DFT results

According to PBEsol + Boltzmann transport with a constant mean free path, tetragonal Hf₂PdH₂ (space group I4/mmm) (crystal structure from r2SCAN) (remark: not checked against measurements) has a three-axis-averaged transverse orbital Δρ/ρ(0) at Bℓ = 100 T nm (ℓ the mean free path) of 1.1 %, a three-axis-averaged transverse orbital Δρ/ρ(0) at Bℓ = 1000 T nm (ℓ the mean free path) of 34 %, a longitudinal orbital MR (three-axis average, field × mean free path = 100 T nm) of 0.57 % and a longitudinal orbital MR (three-axis average, field × mean free path = 1000 T nm) of 15 %.
According to HSE06 + Boltzmann transport with a constant mean free path, hexagonal YRh₂Si (space group P6₃/mmc) (crystal structure from r2SCAN) (remark: not checked against measurements) has a three-axis-averaged transverse orbital Δρ/ρ(0) at Bℓ = 100 T nm (ℓ the mean free path) of 4.2 %, a three-axis-averaged transverse orbital Δρ/ρ(0) at Bℓ = 1000 T nm (ℓ the mean free path) of 80 %, a longitudinal orbital MR (three-axis average, field × mean free path = 100 T nm) of 2.1 % and a longitudinal orbital MR (three-axis average, field × mean free path = 1000 T nm) of 22 %.